Computed values

| compound | space group | case | method | mean bond length at the Se site for 3-fold coordination [Å] | mean bond length at the S site for 3-fold coordination [Å] |
|---|---|---|---|---|---|
| ScTlSeS | P2/m | superlattice period 1 + 1 | GGA-PBEsol | 2.679 | 2.602 |
| SnPtSe2S2 | P2/m | superlattice period 4 + 4 | rev-vdW-DF2 | 2.616 | 2.520 |